First-principles data

With r²SCAN, we obtain for Mn₂Fe₃Pt₂Ni in Pmm2 (remark: not the ground state) a magnetic moment of 2.34 μB per atom.
With PBEsol, we obtain for Fe₄Cu₃Pt₂ in Imm2 (on the lattice of Fe4Pd3Pt2) a magnetic moment of 1.34 μB per atom.
Calculations on LaCrC₂ in Amm2 (spins 120° spiral) with PBEsol yield a magnetic moment of 0.00 μB per atom.
Calculations on Cr₄ZrSe₈ in P3̄m1 (+2.25% biaxial strain in the (0001) plane, other dimensions held) with r²SCAN yield a magnetic moment of 0.90 μB per atom.